formula & system & theory & remark & length of the shortest adsorbate-to-surface Cl-Rh bond [Å] \\
\hline
SiMe3Cl adsorbed on bare Rh(111) & coverage 1.01 per nm², intact & rev-vdW-DF2 & at best metastable, as a reacted form is lower in r2SCAN+rVV10 & 2.52 \\